| formula | space group | system | functional | defect formation enthalpy ΔHf [eV] |
|---|---|---|---|---|
| Zr2TiMo3N6 | P312 | neutral N vacancy, 36-atom cell, from the pure elements | SevenNet-0 (machine-learned potential) | 2.2 |